Calculated properties

According to revPBE, a (010)-oriented ferroelectric orthorhombic hafnium(IV) oxide surface (10.0 Å film) has a computed bandgap of 3.61 eV. Experiment gives bulk HfO2 (phase not stated) a band gap of 6.0 eV.
According to PBEsol, bromine incorporated on the sulfur sublattice in Li$_{2}$AgNbS$_{4}$ (#111) (12.5% Br) has a cell length a of 6.156 Å, a c-axis length of 5.730 Å, an average nearest-neighbor distance at the 4-coordinate dopant site of 2.774 Å and a ΔV$_{atom}$/V$_{atom}$ of 1.998 %.
According to r2SCAN, a sheet of HfSSe (P3m1) (2 layers) has a hole conductivity effective mass (directional harmonic mean) of 0.227 m₀.
At the PBE0 level, nitrogen incorporated on the carbon sublattice (site 1 of 2) in hafnium(IV) carbide (#186) (6.25% N) (remark: doubtful) shows a cell spin magnetic moment of 0.500 μ_B and a maximum local spin moment of 0.028 μ_B.
At the LDA level, boron incorporated on the silicon sublattice in Ge$_{2}$SiN$_{4}$ (#122) (1 in 4) shows a cell spin magnetic moment of 1 μ_B and a maximum local spin moment of 0.129 μ_B.
According to optB86b-vdW, a two-dimensional (2D) nanosheet of NbWSn$_{2}$S$_{8}$ (#8) (1 layer) has an E$_{vac}$ − E$_{F}$ of 6.07 eV.
At the PBE+D3(BJ) level, arsenic incorporated on the selenium sublattice in BiSbSeTe$_{2}$ (#160) (14.3% As) shows a cell length a of 4.224 Å, a c-axis length of 29.52 Å, an average nearest-neighbor distance at the 6-coordinate dopant site of 2.963 Å and a ΔV$_{atom}$/V$_{atom}$ of -0.844 %.
According to PBEsol, Au substituting for Fe in FeAl2O4 (Fd-3m) (1 in 4) (remark: doubtful) has an electronic density of states near the Fermi level (within about 0.4 eV) of 0.290 states/eV per atom and a near-E$_{F}$ spin polarization of -32.04 %.
According to r2SCAN, a (110)-oriented Ca$_{3}$CdO$_{4}$ surface (#123) (11.9 Å film) has an ionization potential of 4.26 eV.
According to PBEsol, a (100)-oriented MnCoB$_{2}$ surface (#31) (7.5 Å film) has a net magnetic moment μ of 0.52 μ_B/atom.
At the r2SCAN+rVV10 level, a sheet of Ge2Sb4SeTe7 (Cm) (1 layer) (remark: doubtful) shows an electron affinity of 4.22 eV.
According to PET-OMat-S (machine-learned potential), a (110)-oriented AuIn$_{4}$ surface (#68) (11.3 Å film) has a surface energy σ of 0.44 J m⁻².
According to AM05, V$_{2}$AlGaO$_{6}$ (#146) has a net magnetic moment μ of 0.40 μ_B/atom.
At the TPSS level, TiSn$_{3}$S$_{4}$TeSe$_{3}$ (#8) shows an electronic density of states near the Fermi level (within about 0.4 eV) of 0.270 states/eV per atom.
According to LDA, a neutral As-on-Zn antisite in ZnSiPAs (R3m) (28-atom cell, from the pure elements) has a defect formation energy of 2.00 eV.
According to PBE, a (110)-oriented LaPtGe surface (#109) (7.6 Å film) has an electronic density of states near the Fermi level (within about 0.2 eV) of 0.736 states/eV per atom.
According to HSE06, a sheet of BiSbSe3 (R3m) (3 layers) (remark: doubtful) has an ionization potential of 5.44 eV.
According to PBEsol, LaSc (#123) has an atomic volume of 28.8 A^3/atom.
According to PBE, silicon incorporated on the phosphorus sublattice (site 1 of 3) in Ga$_{4}$P$_{3}$As (#8) (16.7% Si) has a computed largest energy gap near the Fermi level of 0.611 eV and a computed HOMO-LUMO energy gap ΔE$_{HL}$ of 0.000 eV. In the lab, GaP0.75As0.25 (alloy, F-43m) shows a band gap of 2.12 eV (300 K, indirect, single-crystal epitaxial film, optical measurement).
According to PBE+U, CdMnTe$_{2}$ (#156) (remark: not the ground state) has a net magnetic moment μ of 1.25 μ_B/atom.
According to SevenNet-l3i5 (machine-learned potential), a neutral Al-on-In antisite in InAlO3 (R32) (40-atom cell, from the pure elements) has a defect formation energy of -3.37 eV.
According to PBEsol, the (110) surface of HfBiZn (P4/mmm) (4.6 Å film) (remark: doubtful: the cells may differ in a second way, such as a distortion that only some of them made, so their differences needn't come from the stated change) has an electronic density of states near the Fermi level (within about 0.2 eV) of 0.394 states/eV per atom.
At the PBE level, a (0001)-oriented film of magnesium monoxide (about 11 Å thick, with Zn for the outermost Mg) shows an electron affinity of 3.81 eV.
According to PBE, the (11-20) surface of GaAl2SbAs2 (P3m1) (6.3 Å film) has an ionization potential of 5.09 eV.